Computed values

Task: estimate the r2SCAN+rVV10 result for Al2CO (space group Pna21) (partner: Ag(111)).
Answer: interfacial adhesion work W_adh with Ag(111) at the r²SCAN+rVV10 level 1.52 J/m2, wetting ratio with the silver (111) surface calculated using r2SCAN with the rVV10 van der Waals correction 0.65 and excess energy per unit area of the interface with silver (111) at the r²SCAN+rVV10 level 1.82 J/m2